Calculated properties

## Ga2AlAsSb2 in P3m1, No. 156, ε_biax = +1.5% in the (0001) plane
DFT (r2SCAN) results
ΔE vs. the undeformed cell: 4.784 meV per atom
average in-plane stress (σxx + σyy)/2 (tensile > 0): 1.833 GPa

## Cs2PbSnI6 (cesium lead tin iodide) in P4/m, No. 83, ε_biax = -1.2% in the (001) plane
PET-OMat-S (machine-learned potential) results
ΔE vs. the undeformed cell: 1.241 meV per atom
average in-plane stress (σxx + σyy)/2 (tensile > 0): -0.346 GPa

## β-Si3N4 in P63/m, No. 176, +1.5% strain along [0001], no Poisson relaxation
PET-OMat-S (machine-learned potential) results
ΔE vs. the undeformed cell: 3.716 meV per atom
σ_uniaxial (tensile > 0): 7.321 GPa

## Zr3Ge3N8 in R3, No. 146, ε_biax = +1% in the (0001) plane
DFT (PBEsol) results
ΔE vs. the undeformed cell: 1.662 meV per atom
average in-plane stress (σxx + σyy)/2 (tensile > 0): 2.234 GPa

## modderite (CoAs), ε_biax = +1.5% in the (001) plane
SevenNet-l3i5 (machine-learned potential) results
ΔE vs. the undeformed cell: 3.358 meV per atom
average in-plane stress (σxx + σyy)/2 (tensile > 0): 2.675 GPa

## Al2AsP in P3m1, No. 156, ε_biax = -1.5% in the (10-10) plane
DFT (PBE) results
ΔE vs. the undeformed cell: 4.960 meV per atom
average in-plane stress (σxx + σyy)/2 (tensile > 0): -2.379 GPa

## cubic CsO4Cl in F-43m, No. 216, +1% strain along [110], no Poisson relaxation
DFT (LDA) results
ΔE vs. the undeformed cell: 0.198 meV per atom
σ_uniaxial (tensile > 0): 0.325 GPa

## TiVC2 (titanium vanadium carbide) in R-3m, No. 166, ε_biax = -2% in the (11-20) plane
DFT (PBE) results
remark: doubtful
ΔE vs. the undeformed cell: 15.14 meV per atom

## Zn4S3Se in P3m1, No. 156, ε_biax = +2% in the (0001) plane
PET-OMat-S (machine-learned potential) results
ΔE vs. the undeformed cell: 6.881 meV per atom
average in-plane stress (σxx + σyy)/2 (tensile > 0): 2.547 GPa

## TaWO5 (tantalum tungsten oxide) in Amm2, No. 38, ε_biax = +3% in the (100) plane
PET-OMAD-S (machine-learned potential) results
ΔE vs. the undeformed cell: 38.20 meV per atom
average in-plane stress (σxx + σyy)/2 (tensile > 0): 13.95 GPa

## tausonite (SrTiO3), +1.5% uniaxial strain parallel to [001]
PET-OMat-S (machine-learned potential) results
ΔE vs. the undeformed cell: 2.124 meV per atom
σ_uniaxial (tensile > 0): 3.636 GPa

## Pb3Ti2SnO9 in P4mm, +1.5% biaxial strain in the (001) plane
hybrid DFT (HSE06) results
remark: doubtful: it includes the strain energy of another functional's geometry
ΔE vs. the undeformed cell: 4.507 meV per atom

## HfZrN2 in P4/mmm, +2.4% biaxial strain in the (001) plane, other dimensions held
MACE-MPA-0 (machine-learned potential) results
ΔE vs. the undeformed cell: 24.74 meV per atom
average in-plane stress (σxx + σyy)/2 (tensile > 0): 12.85 GPa

## ZrTi2N3 (zirconium titanium nitride) in P-3m1, No. 164, ε_biax = +1.5% in the (0001) plane
PET-MAD-S 1.6 (machine-learned potential) results
ΔE vs. the undeformed cell: 5.494 meV per atom
average in-plane stress (σxx + σyy)/2 (tensile > 0): 5.603 GPa

## HfWN2 (hafnium tungsten nitride) in P-6m2, No. 187, ε_biax = +1.2% in the (0001) plane
SevenNet-0 (machine-learned potential) results
ΔE vs. the undeformed cell: 3.591 meV per atom
average in-plane stress (σxx + σyy)/2 (tensile > 0): 4.127 GPa

## Ge5Sn3 in P3m1, -3.6% uniaxial strain along [0001], other dimensions held
DFT (PBE) results
remark: doubtful
ΔE vs. the undeformed cell: 13.58 meV per atom

## Sn2SeTe, 2D sheet, isotropic in-plane strain of +2%
PET-OMAD-S (machine-learned potential) results
ΔE vs. the undeformed cell: 7.916 meV per atom
mean in-plane stress (σxx + σyy)/2 (negative in compression): 1.278 N/m

## ZrTiO4 (zirconium titanium oxide) in Cmmm, No. 65, +0.75% uniaxial strain parallel to [001]
DFT (PBE) results
ΔE vs. the undeformed cell: 0.652 meV per atom
σ_uniaxial (tensile > 0): 2.456 GPa

## Ir3AgCu4Al8 intermetallic in Cm, No. 8, ε_biax = +0.5% in the (100) plane
PET-OMAD-S (machine-learned potential) results
ΔE vs. the undeformed cell: 0.574 meV per atom
average in-plane stress (σxx + σyy)/2 (tensile > 0): 1.250 GPa

## Ba3Ti2SnO9 (barium titanium tin oxide) in Cmmm, No. 65, ε_biax = +1% in the (001) plane
rigid-ion Morse (force field) results
ΔE vs. the undeformed cell: 1.973 meV per atom
average in-plane stress (σxx + σyy)/2 (tensile > 0): 2.348 GPa

## cubic Rb2SnBr6, ε_biax = +1% in the (110) plane
DFT (PBE) results
ΔE vs. the undeformed cell: 0.308 meV per atom
average in-plane stress (σxx + σyy)/2 (tensile > 0): 0.170 GPa

## Ga4TeSe2S in P3m1, No. 156, ε_biax = +3% in the (0001) plane
PET-MAD-S 1.6+D3(BJ) (machine-learned potential) results
ΔE vs. the undeformed cell: 14.40 meV per atom
average in-plane stress (σxx + σyy)/2 (tensile > 0): 2.955 GPa

## In4PAs3 in P-43m, No. 215, +1.6% uniaxial strain parallel to [111]
MS2 results
ΔE vs. the undeformed cell: 2.124 meV per atom
σ_uniaxial (tensile > 0): 1.562 GPa

## SnGeF8 in C2/m, No. 12, +2% uniaxial strain parallel to [010]
PBE+D3(BJ) results
ΔE vs. the undeformed cell: 3.745 meV per atom
σ_uniaxial (tensile > 0): 4.421 GPa